When a P-on-Si substitution (P_Si) in pectolite (NaCa₂Si₃O₈(OH)) (2i Wyckoff site with reduced coordinates (0.36, 0.76, 0.55)) is calculated with r²SCAN with HSE06 band edges, the number of singly occupied orbitals in the +1 charge state is 0.00, the number of singly occupied orbitals in the 0 charge state is 1 and the number of singly occupied orbitals in the -1 charge state is 0.00.
We ran HSE on the (101) face of Ba₂Cu₂CoO₂S₂ [No. 139] (terminated by half a layer of Ba over O, from the bulk band edges) and found that its ionization potential is 2.58 eV.
When the (010) face of Sm₂Ta₂O₇Cl₂ [No. 12] (terminated by Sm₂Ta₂O₇Cl₂ over Sm₂Ta₂O₇Cl₂, from the bulk band edges) is calculated with r²SCAN (remark: 4f levels left out), the ionization potential is 6.77 eV.
We ran r²SCAN+rVV10 with HSE06 band edges on interstitial Te in Ba2OTe [P4/nmm] and found that its zero-phonon transition energy for electron capture by the q = +1 defect is 1.98 eV, its E_rel (e⁻ capture at q = +1) is 0.53 eV, its average phonon energy ⟨ħω⟩ for electron trapping at a defect of charge +1 is 18 meV, its lower bound to the Huang-Rhys S factor for electron capture at a centre in charge state +1 is 30.3, its classical activation energy for non-radiative electron capture by a centre of charge +1 is 0.99 eV and its peak emission energy Eem for electron capture at charge +1 (if radiative) is 1.45 eV.
We ran r²SCAN+rVV10 on a random alloy of GaTe₁₋ₓSeₓ (x = 0.114) [No. 194] and found that its mean first-shell distance R for Ga–Te pairs is 2.66 Å and its mean first-shell distance R for Ga–Se pairs is 2.49 Å.
We ran r²SCAN on the (101̄0) face of anti-NiAs-type rhodium monoboride (terminated by Rh over 2 B) and found that its displacement of surface rhodium atoms away from the middle of the slab is -0.10 Å.
We ran HSE on Mg on C's site next to interstitial H in C [Fd-3m] and found that its (+/0) level relative to the valence band maximum is 1.19 eV, its (+/0) level's depth below the conduction band minimum is 4.11 eV, its (0/-) level relative to the valence band maximum is 2.01 eV and its (0/-) level's depth below the conduction band minimum is 3.30 eV.
We ran r²SCAN+rVV10 on a random alloy of HgₓGe₁₋ₓTe (x = 0.933) [No. 216] and found that its mean first-shell distance R for Hg–Te pairs is 2.83 Å and its mean first-shell distance R for Ge–Te pairs is 2.85 Å.
When the (001) face of Sr₂CuRuO₆ [No. 87] (terminated by CuRuO₄ over O) is calculated with r²SCAN, the vacuum work function is 5.71 eV.
When the (100) face of Mg (elemental magnesium) [No. 139] (terminated by Mg over Mg) is calculated with r²SCAN, the mean in-plane tensile surface stress is 1.2 N/m.
We ran DD-RSH-CAM on an O monovacancy (V_O) in N-diniobium pentoxide (4i Wyckoff site with reduced coordinates (0.3, 0, 0.78)) (remark: further charges may be stable; By its imaginary polar vibration the perfect crystal would distort at 0 K, and these numbers are for the undistorted form) and found that its (2+/+) level relative to the valence band maximum is 3.01 eV and its (2+/+) level's depth below the conduction band minimum is 1.16 eV.
When the (112) face of Ti₂Pt₂GaBi [No. 122] (terminated by Ti over Ti and Pt and, on the other side, terminated by GaBi over Pt) is calculated with r²SCAN, the surface energy averaged over both terminations is 1.43 J/m2 and the average of the principal surface stresses (mean of both faces, tension positive) is 0.6 N/m.
When olivine-type dicalcium germanate is calculated with r²SCAN, the calculated minimum direct band gap is 4.44 eV.
We ran r²SCAN+rVV10 with HSE06 band edges on a Mo-on-vanadium substitution (Mo_V) in Cu₆NbVTe₈ [No. 111] (remark: further charges may be stable) and found that its number of singly occupied orbitals in the +1 charge state is 0.00 and its number of singly occupied orbitals in the 0 charge state is 1.
We ran r²SCAN on the (101̄1) face of Ba₃Ga₂Al₃ [No. 194] (terminated by Al over Ba and, on the other side, terminated by Ba over Ga) and found that its surface energy averaged over both terminations is 0.64 J/m2 and its average of the principal surface stresses (mean of both faces, tension positive) is 0.2 N/m.
When the (110) face of Np(P₂S₆)₂ [No. 88] (terminated by S over 2 S, S, P, P and S, from the bulk band edges) is calculated with r²SCAN, the ionization potential is 6.68 eV.
When the (110) face of Nb₃Au [No. 223] (terminated by Au over Nb) is calculated with r²SCAN, the vacuum work function is 4.73 eV.
We ran r²SCAN+rVV10 on Sr₂CaBi₂Cu₂O₈ (BSCCO-2212) [No. 37] and found that its basal spacing of the crystal is 15.54 Å and its d_min (interlayer, atom to atom) is 3.41 Å.
We ran DD-RSH-CAM on a H monovacancy (V_H) in Rb₄Mg₃H₁₀ [No. 64] (site (0, 0.24, 0.36), multiplicity 8, Wyckoff letter f) and found that its (+/0) level relative to the valence band maximum is 3.75 eV, its (+/0) level's depth below the conduction band minimum is 2.31 eV, its (0/-) level relative to the valence band maximum is 4.90 eV and its (0/-) level's depth below the conduction band minimum is 1.16 eV.
When a neutral Ba monovacancy (V_Ba) in rhombohedral barium bismuth oxide [No. 148] (Ba-rich limit) is calculated with r²SCAN, the change in total magnetization is 0.0 μ_B.
When the (101̄4) face of TiTaC₂ [No. 166] (terminated by TiTaC₂ over TiTaC₂) is calculated with r²SCAN, the specific surface energy is 1.70 J/m2.
We ran r²SCAN on the (100) face of half-Heusler titanium nickel stannide (terminated by half a layer of Ni over TiSn) and found that its mean in-plane tensile surface stress is 1.6 N/m.
When Niᵢ diffusion in Ni₂HfSb [No. 194] (path: the easiest) is calculated with r²SCAN on a learned potential's paths, the migration barrier is 2.33 eV.
We ran r²SCAN on the (010) face of Nb₄V₂Si₅ [No. 72] (terminated by Si over NbSi) and found that its vacuum work function is 4.73 eV.